DFT results

An O atom (bonded to 4 Zn; to 3 Zn without the defect; 3.35 Å from the defect) at an O vacancy holding one H (charge -1; as H on metal; the missing O was bonded to 1 In and 3 Zn; nearest metals Zn at 1.7 Å, Zn at 1.9 Å, In at 2.1 Å, Zn at 2.6 Å and Zn at 2.9 Å) in amorphous In-Zn oxide (In:Zn = 1:5) was studied in r2SCAN (remark: such values missed their lab check; a learned potential made the glass; it may ionize in a larger cell; metals trap two of the electrons, and in HSE06 such forms are almost never as stable as charge +1), where its nuclear quadrupole coupling constant C_Q of ¹⁷O equals -2.71 MHz and its η (EFG) equals 0.69.
Within r2SCAN, an O atom (bonded to 4 In; 3.00 Å from the defect) at an O vacancy (charge +2; the missing O was bonded to 3 In and 1 Ga; nearest metals In at 2.3 Å, In at 2.4 Å, Ga at 2.4 Å, In at 2.5 Å and Ga at 3.7 Å) in amorphous 3:2:1 indium-gallium-zinc oxide (remark: such values missed their lab check; a learned potential made the glass) is found to have a nuclear quadrupole coupling constant C_Q of ¹⁷O of -2.52 MHz and a η (EFG) of 0.70.
An O atom (bonded to 3 Ga; 2.39 Å from the defect) at interstitial H (charge +1; as a hydroxyl; nearest metals Ga at 2.3 Å, Ga at 2.4 Å, Ga at 2.7 Å, Ga at 2.9 Å and Ga at 3.1 Å) in amorphous oxide of Ga and Zn in the atomic ratio 5:1 was studied in HSE06 on r2SCAN geometries (remark: such values missed their lab check; a learned potential made the glass), where its nuclear quadrupole coupling constant C_Q of ¹⁷O equals 6.11 MHz.
An O atom (bonded to 2 In and 2 Zn; 3.04 Å from the defect) at an O vacancy holding one H (charge -1; as H on metal; the missing O was bonded to 1 In, 1 Ga and 1 Zn; nearest metals Ga at 1.5 Å, Zn at 1.9 Å, In at 2.0 Å, Zn at 3.4 Å and Zn at 3.7 Å) in amorphous 2:1:2 indium-gallium-zinc oxide was studied in HSE06 on r2SCAN geometries (remark: such values missed their lab check; a learned potential made the glass; it may ionize in a larger cell; metals trap two of the electrons, and in HSE06 such forms are almost never as stable as charge +1; the sign means little, as η is near 1), where its nuclear quadrupole coupling constant C_Q of ¹⁷O equals 2.06 MHz.
An O atom (bonded to 2 In and 1 Zn; 3.34 Å from the defect) at an O vacancy holding one H (charge -1; as H on metal; the missing O was bonded to 4 In; nearest metals In at 1.7 Å, In at 2.4 Å, In at 2.5 Å, In at 2.5 Å and Zn at 2.8 Å) in amorphous oxide of In and Zn in the atomic ratio 2:1 was studied in LAK on r2SCAN geometries (remark: such values missed their lab check; a learned potential made the glass; it may ionize in a larger cell; metals trap two of the electrons, and in HSE06 such forms are almost never as stable as charge +1; includes a lasting rearrangement of the glass), where its nuclear quadrupole coupling constant C_Q of ¹⁷O equals 4.19 MHz.
Within LAK on r2SCAN geometries, an O atom (bonded to 2 In, 1 Ga and 1 Zn; to 1 In, 1 Ga and 1 Zn without the defect; 3.33 Å from the defect) at interstitial H (charge -1; as a hydroxyl; nearest metals Ga at 2.4 Å, Zn at 2.4 Å, In at 2.5 Å, In at 2.8 Å and Ga at 3.3 Å) in amorphous InGaZnO$_4$ cooled from the melt at 3 K/ps (remark: such values missed their lab check; a learned potential made the glass; it may ionize in a larger cell; metals trap two of the electrons, and in HSE06 such forms are almost never as stable as charge +1; includes a lasting rearrangement of the glass) is found to have a nuclear quadrupole coupling constant C_Q of ¹⁷O of -2.35 MHz.
An O atom (bonded to 1 In, 1 Ga and 2 Zn; 2.84 Å from the defect) at interstitial H (charge -1; as H on metal; nearest metals Zn at 1.7 Å, Ga at 1.9 Å, Zn at 2.4 Å, Ga at 2.5 Å and In at 3.4 Å) in amorphous 1:2:1 indium-gallium-zinc oxide was studied in r2SCAN (remark: such values missed their lab check; a learned potential made the glass; usually not the lowest form at this charge), where its nuclear quadrupole coupling constant C_Q of ¹⁷O equals 3.56 MHz and its η (EFG) equals 0.24.
Within LAK on r2SCAN geometries, an O atom (bonded to 3 In and 1 Zn; 3.67 Å from the defect) at an O vacancy with one H 4.2 Å away (charge -1; as H on metal; the missing O was bonded to 1 In and 2 Ga; the metals nearest to the vacant site are Zn at 1.7 Å, In at 1.8 Å, In at 2.3 Å, In at 2.4 Å and Ga at 3.5 Å) in amorphous 4:1:1 indium-gallium-zinc oxide (remark: such values missed their lab check; a learned potential made the glass; metals trap two of the electrons, and in HSE06 such forms are almost never as stable as charge +1) is found to have a nuclear quadrupole coupling constant C_Q of ¹⁷O of 1.97 MHz.
Within HSE06 on r2SCAN geometries, an O atom (bonded to 1 In and 2 Ga at 1.83 to 2.12 Å) (the higher in coupling of 2 such) in amorphous oxide of In and Ga in the atomic ratio 1:2 (defect-free, melt-quenched sample 8) (remark: such values missed their lab check; a learned potential made the glass) is found to have a nuclear quadrupole coupling constant C_Q of ¹⁷O of 6.47 MHz.
An O atom (bonded to 2 Ga; 3.48 Å from the defect) at interstitial H (charge -1; as a hydroxyl; nearest metals Ga at 2.5 Å, Ga at 2.5 Å, Ga at 2.6 Å, Ga at 3.0 Å and Ga at 3.1 Å) in amorphous oxide of Ga and Zn in the atomic ratio 2:1 was studied in r2SCAN (remark: such values missed their lab check; a learned potential made the glass; metals trap two of the electrons; includes a lasting rearrangement of the glass), where its nuclear quadrupole coupling constant C_Q of ¹⁷O equals -5.41 MHz and its η (EFG) equals 0.36.
An O atom (bonded to 1 In, 1 Ga and 1 Zn; 2.27 Å from the defect) at an O vacancy with one H 2.2 Å away (charge -1; as H on metal; the missing O was bonded to 1 In and 2 Ga; the metals nearest to the vacant site are Ga at 1.0 Å, Ga at 1.8 Å, In at 2.7 Å, In at 3.0 Å and Zn at 3.4 Å) in amorphous 2:1:1 indium-gallium-zinc oxide was studied in LAK on r2SCAN geometries (remark: such values missed their lab check; a learned potential made the glass; metals trap two of the electrons, and in HSE06 such forms are almost never as stable as charge +1), where its nuclear quadrupole coupling constant C_Q of ¹⁷O equals 1.80 MHz.
An O atom (bonded to 1 Ga and 3 Zn at 1.85 to 2.31 Å) in amorphous oxide of Ga and Zn in the atomic ratio 1:2 (defect-free, melt-quenched sample 3) was studied in r2SCAN (remark: such values missed their lab check; a learned potential made the glass), where its nuclear quadrupole coupling constant C_Q of ¹⁷O equals -3.62 MHz and its η (EFG) equals 0.58.
Within r2SCAN, an O atom (bonded to 1 Ga and 2 Zn; to 1 Ga and 3 Zn without the defect; 2.98 Å from the defect) at interstitial H (charge +1; as a hydroxyl; nearest metals Zn at 2.4 Å, Zn at 2.6 Å, Zn at 2.8 Å, Ga at 2.9 Å and In at 3.0 Å) in amorphous In-Ga-Zn oxide (In:Ga:Zn = 1:1:2) (remark: such values missed their lab check; a learned potential made the glass; includes a lasting rearrangement of the glass) is found to have a nuclear quadrupole coupling constant C_Q of ¹⁷O of 5.44 MHz and a η (EFG) of 0.39.
Within HSE06 on r2SCAN geometries, an O atom (bonded to 1 In and 2 Ga at 1.86 to 2.11 Å) in amorphous oxide of In and Ga in the atomic ratio 1:5 (defect-free, melt-quenched sample 6) (remark: such values missed their lab check; a learned potential made the glass) is found to have a nuclear quadrupole coupling constant C_Q of ¹⁷O of 5.94 MHz.
Within HSE06 on r2SCAN geometries, an O atom (bonded to 1 In and 3 Zn; 3.22 Å from the defect) at an O vacancy holding one H (charge +1; as H on metal; the missing O was bonded to 3 In and 2 Zn; nearest metals Zn at 1.9 Å, In at 2.1 Å, In at 2.5 Å, In at 2.7 Å and Zn at 2.7 Å) in amorphous In-Zn oxide (In:Zn = 1:2) (remark: such values missed their lab check; a learned potential made the glass; the sign means little, as η is near 1) is found to have a nuclear quadrupole coupling constant C_Q of ¹⁷O of -2.75 MHz.
Within r2SCAN, an O atom (bonded to 2 In and 1 Ga at 1.91 to 2.15 Å) in amorphous 3:1:1 indium-gallium-zinc oxide (defect-free, melt-quenched sample 5) (remark: such values missed their lab check; a learned potential made the glass) is found to have a nuclear quadrupole coupling constant C_Q of ¹⁷O of 5.50 MHz and a η (EFG) of 0.11.
An O atom (neighbours In at 2.08 Å (which has 5 O), In at 2.18 Å (5 O), In at 2.19 Å (5 O), In at 2.27 Å (5 O); 2.58 Å from the defect) at an O vacancy holding one H (charge +1; as H on metal; the missing O was bonded to 4 In; nearest metals In at 1.9 Å, In at 2.2 Å, In at 2.2 Å, In at 2.7 Å and In at 3.4 Å) in In$_2$O$_3$ in the amorphous state was studied in HSE06 on r2SCAN geometries (remark: such values missed their lab check; a learned potential made the glass), where its nuclear quadrupole coupling constant C_Q of ¹⁷O equals -1.44 MHz and its η (EFG) equals 0.47.
Within HSE06 on r2SCAN geometries, an O atom (bonded to 2 Ga and 1 Zn at 1.86 to 1.97 Å) in amorphous 1:4:1 indium-gallium-zinc oxide (defect-free, melt-quenched sample 3) (remark: such values missed their lab check; a learned potential made the glass; the sign means little, as η is near 1) is found to have a nuclear quadrupole coupling constant C_Q of ¹⁷O of -5.10 MHz.
Within HSE06 on r2SCAN geometries, an O atom (bonded to 3 Ga and 1 Zn; to 2 Ga and 2 Zn without the defect; 3.92 Å from the defect) at an O vacancy holding two H (charge +2; as one H on metal and a hydroxyl; the missing O was bonded to 2 Ga and 1 Zn; nearest metals Ga at 1.5 Å, Zn at 2.4 Å, Ga at 2.5 Å, Zn at 3.1 Å and Zn at 3.3 Å) in amorphous Ga-Zn oxide (Ga:Zn = 1:1) (remark: such values missed their lab check; a learned potential made the glass) is found to have a nuclear quadrupole coupling constant C_Q of ¹⁷O of 2.76 MHz.
An O atom (bonded to 3 In and 1 Ga; 3.41 Å from the defect) at interstitial H (charge -1; as H on metal; nearest metals Ga at 1.7 Å, In at 1.9 Å, In at 2.3 Å, Zn at 3.2 Å and Ga at 3.5 Å) in amorphous In-Ga-Zn oxide (In:Ga:Zn = 3:1:2) was studied in HSE06 on r2SCAN geometries (remark: such values missed their lab check; a learned potential made the glass; usually not the lowest form at this charge; the sign means little, as η is near 1), where its nuclear quadrupole coupling constant C_Q of ¹⁷O equals -2.87 MHz.
An O atom (bonded to 3 In and 1 Zn; 3.12 Å from the defect) at an O vacancy holding two H (charge +2; as one H on metal and a hydroxyl; the missing O was bonded to 3 In and 1 Zn; nearest metals Zn at 1.8 Å, In at 2.2 Å, In at 2.3 Å, In at 2.8 Å and In at 3.0 Å) in amorphous In-Zn oxide (In:Zn = 1:1) was studied in LAK on r2SCAN geometries (remark: such values missed their lab check; a learned potential made the glass), where its nuclear quadrupole coupling constant C_Q of ¹⁷O equals -2.94 MHz.
Within LAK on r2SCAN geometries, an O atom (bonded to 4 Zn; 3.55 Å from the defect) at an O vacancy (charge 0; the missing O was bonded to 4 Zn; nearest metals Zn at 1.6 Å, Zn at 1.8 Å, Zn at 1.9 Å, Zn at 2.1 Å and Zn at 3.5 Å) in amorphous In-Zn oxide (In:Zn = 1:3) (remark: such values missed their lab check; a learned potential made the glass) is found to have a nuclear quadrupole coupling constant C_Q of ¹⁷O of -2.70 MHz.
Within HSE06 on r2SCAN geometries, an O atom (bonded to 3 Ga; 3.51 Å from the defect) at an O vacancy with one H 2.4 Å away (charge -1; as H on metal; the missing O was bonded to 4 Ga; the metals nearest to the vacant site are Ga at 1.2 Å, Ga at 1.5 Å, Ga at 3.2 Å, Ga at 3.4 Å and Ga at 3.4 Å) in Ga$_2$O$_3$ in the amorphous state (remark: such values missed their lab check; a learned potential made the glass; metals trap two of the electrons) is found to have a nuclear quadrupole coupling constant C_Q of ¹⁷O of 4.32 MHz.
An O atom (bonded to 3 In and 1 Ga; 3.97 Å from the defect) at interstitial H (charge -1; as H on metal; nearest metals In at 1.8 Å, In at 2.1 Å, In at 3.1 Å, Ga at 3.3 Å and Ga at 3.3 Å) in amorphous oxide of In and Ga in the atomic ratio 1:1 was studied in r2SCAN (remark: such values missed their lab check; a learned potential made the glass; usually not the lowest form at this charge; includes a lasting rearrangement of the glass), where its nuclear quadrupole coupling constant C_Q of ¹⁷O equals 2.58 MHz and its η (EFG) equals 0.43.